Calculated properties

We ran r2SCAN meta-GGA on the (11-26) surface of rhombohedral CdGa4As4S (R3m) (remark: may be polar) and found that its E_surf is 0.89 J/m2.
We ran r2SCAN with independent particles and HSE06's gap, at 589 nm on orthorhombic CaAuO2 (calcium gold oxide) (Cmce) and found that its double refraction at 589 nm (if that is longer than the direct-gap wavelength) is 0.985 and its refractive index at 589 nm (for photon energies below the direct gap) is 2.81.